DFT results

| crystal | case | method | remark | result |
|---|---|---|---|---|
| α-cristobalite SiO2(101) with 4.9 single silanols per nm² | band of the Si-O stretch of OH bonded to Si (mixed with the bend of OH bonded to Si; motion of the slab's own bonds; 6 modes per cell) at the reacting site before the step O-H* + SiMe3(OEt) → O-SiMe2(OEt)* + CH4, 1.6 nm² cell | rev-vdW-DF2 | not checked against measurements | per-cell infrared absorption intensity for light polarized normal to the surface 410 km/mol |
| Mo(110) with no preadsorbed species | band of the rock of CH3 bonded to three Mo (the higher in wavenumber of 2 such; one mode per cell) at the reacting site after the step NMe2* → NMe* + CH3* (earlier: NMe2 is adsorbed alone), supercell cross-section 1.1 nm² | PBEsol | not checked against measurements; the product may have lower forms | per-cell infrared absorption intensity for light polarized normal to the surface 0.0 km/mol |
| Ru(0001) with no preadsorbed species | band of the antisymmetric C-H stretch of CH2 bonded to C and three Ru (one mode per cell) at the reacting site before the step ZnEt* → Zn* + Et* (earlier: ZnEt2 dissociates at its bond to Et), supercell cross-section 1.0 nm² | rev-vdW-DF2 | not checked against measurements | per-cell infrared absorption intensity for light polarized normal to the surface 0.2 km/mol |
| β-Si3N4(0001) with 6.0 NH2 and 6.0 NH per nm² | band of the wag of NH2 bonded to Hf and Si (mixed with the twist of NH2 bonded to Hf and Si; the highest in wavenumber of 4 such; one mode per cell) at the reacting site after the step N-H* + HfBr4 → N-HfBr3* + HBr, 1.5 nm² cell | r2SCAN+rVV10 | not checked against measurements; the product may have lower forms | per-cell infrared absorption intensity for light polarized normal to the surface 40 km/mol |
| Ir(111) with no preadsorbed species | band of the skeletal bend at N bonded to two C and two Ir (mixed with the antisymmetric Ir-N stretch of N bonded to two C and two Ir; skeletal bend at Ir bonded to 9 Ir and N; the 2nd highest in wavenumber of 3 such; one mode per cell) at the reacting site before the step NMe2* + H* → HNMe2 (earlier: HNMe2 dissociates at a bond to H), supercell cross-section 1.0 nm² | r2SCAN+rVV10 | not checked against measurements | per-cell infrared absorption intensity for light polarized normal to the surface 0.0 km/mol |
| amorphous Al₂O₃ surface carrying 7.2 × 10¹⁴ OH/cm² | band of the O-H stretch of hydrogen-bonded OH bonded to two Al (the higher in wavenumber of 2 such; one mode per cell) at the reacting site after the step O-H* + HfCl4 → O-HfCl3* + HCl, supercell cross-section 1.1 nm² | PBEsol | not checked against measurements; one small patch, and a learned potential made the glass; other bonds also changed, which the equation doesn't show; the product may have lower forms; rough, from few k-points | in-plane infrared intensity Ix + Iy per cell 230 km/mol |
| H-terminated Si(111) (apart from the reaction site) | band of the symmetric Si-H stretch of SiH3 bonded to Si (2 modes per cell) at the reacting site after the step Si2H6(g) → SiH3* + SiH3* (at two neighbouring top atoms (bare Si and bare Si)), supercell cross-section 1.2 nm² | rev-vdW-DF2 | not checked against measurements; the product may have lower forms | per-cell infrared absorption intensity for light polarized normal to the surface 34 km/mol |
| Rh(111) with no preadsorbed species | band of the antisymmetric Rh-Si stretch of SiH bonded to Cl and two Rh (one mode per cell) at the reacting site before the step SiH2Cl* → SiH2* + Cl* (earlier: SiH2Cl2 dissociates at its bond to Cl), supercell cross-section 1.0 nm² | r2SCAN+rVV10 | not checked against measurements | per-cell infrared absorption intensity for light polarized normal to the surface 0.2 km/mol |
| H-terminated diamond(111) (one H per surface C atom) | band of the antisymmetric C-H stretch of CH3 bonded to N (the lower in wavenumber of 2 such; 6 modes per cell) at the reacting site after the step C-H* + Hf(NMe2)4 → C-Hf(NMe2)3* + HNMe2, supercell cross-section 0.9 nm² | PBEsol | not checked against measurements; the product may have lower forms; rough, from few k-points | in-plane infrared intensity Ix + Iy per cell 85 km/mol |
| amorphous InGaZnO4 with 6.9 OH per nm² | band of the bend of OH bonded to two Zn (the lower in wavenumber of 2 such; 2 modes per cell) at the reacting site after the step O-MoO2Cl* + H2O → O-MoO2(OH)* + HCl (earlier: MoO2Cl2 binds at O-H and loses Cl as HCl), 1.2 nm² cell | PBEsol | not checked against measurements; one small patch, and a learned potential made the glass; the product may have lower forms; rough, from few k-points | in-plane infrared intensity Ix + Iy per cell 1100 km/mol |
| bare Cu(100) | band of the symmetric C-H stretch of CH3 bonded to N (2 modes per cell) at the reacting site after the step SiMe3(NMe2) → SiMe3* + NMe2*, 1.0 nm² cell | r2SCAN+rVV10 | not checked against measurements; the product may have lower forms | per-cell infrared absorption intensity for light polarized normal to the surface 1.3 km/mol |
| hydroxylated monoclinic HfO₂(1̄11) slab carrying 2.3 bridging and 2.3 terminal OH groups per square nanometer | band of the O-H stretch of hydrogen-bonded OH bonded to two Hf (3 modes per cell) at the reacting site before the step O-H* + TiCl4 → O-TiCl3* + HCl, supercell cross-section 1.3 nm² | r2SCAN+rVV10 | not checked against measurements | per-cell infrared absorption intensity for light polarized normal to the surface 110 km/mol |
| NH₂/H-terminated AlN(101̄0) (one NH₂ on each surface Al, one H on each surface N) | band of the twist of NH2 bonded to Al and Hf (mixed with the wag of NH2 bonded to Al and Hf; one mode per cell) at the reacting site before the step N-H* + N-Hf(NH2)3* → (N)2Hf(NH2)2* + NH3 (earlier: HfCl4 binds at N-H and loses Cl as HCl, then NH3 replaces the grafted group's Cl with NH2, releasing HCl (three times)), supercell cross-section 0.9 nm² | PBEsol | not checked against measurements; another conformer than in r2SCAN+rVV10; rough, from few k-points | in-plane infrared intensity Ix + Iy per cell 5.9 km/mol |
| zinc-blende ZnS(110) slab bearing two intact H₂S, one SH and one H for every three surface Zn atoms | band of the scissor of SH2 bonded to Zn (3 modes per cell) at the reacting site before the step S-H* + MoO2Cl2 → S-MoO2Cl* + HCl, supercell cross-section 1.2 nm² | rev-vdW-DF2 | not checked against measurements | per-cell infrared absorption intensity for light polarized normal to the surface 4.5 km/mol |
| adsorbate-free Si₀.₂₅Ge₀.₇₅(001)-2×1 | band of the Si-C stretch of CH3 bonded to Si (mixed with the wag of SiH2 bonded to C and Si; one mode per cell) at the reacting site after the step SiH3CH3(g) → SiH2CH3* + H* (at the two atoms of one dimer (bare Si and bare Si)), supercell cross-section 2.5 nm² | rev-vdW-DF2 | not checked against measurements; the product may have lower forms | per-cell infrared absorption intensity for light polarized normal to the surface 12 km/mol |